Calculated properties

| compound | symmetry | theory | remark | energy of mixing ΔE<sub>mix</sub> (reference states: TiS and HfS, both in space group P-6m2) [meV/atom] |
|---|---|---|---|---|
| Hf2TiS3 | P-62c | SCAN | doubtful: it includes the strain energy of another functional's geometry | 9.215 |